DFT results

NaAlTe2 (No. 5) was studied in DFT-PBEsol, where its electron effective mass m* equals 0.89 mₑ.
Mg4S2SeTe (No. 8) was studied in DFT-r2SCAN, where its electron effective mass m* equals 0.27 mₑ.
Within DFT-r2SCAN, Al3B2P5 (R3m) is found to have an electron effective mass m* of 0.36 mₑ.
Within DFT-PBEsol, K4BrCl3 (No. 44) is found to have an electron effective mass m* of 0.50 mₑ.
Within DFT-PBEsol, NaGaIn2Cl6 (No. 148) is found to have an electron effective mass m* of 0.88 mₑ.
Within rev-vdW-DF2, PtS2Cl2 (No. 12) is found to have an electron effective mass m* of 1.04 mₑ.
CsK2AsO4 (No. 121) was studied in DFT-r2SCAN, where its electron effective mass m* equals 0.44 mₑ.
Within DFT-PBEsol, Lu2Sc3In2N7 (No. 160) is found to have an electron effective mass m* of 0.40 mₑ.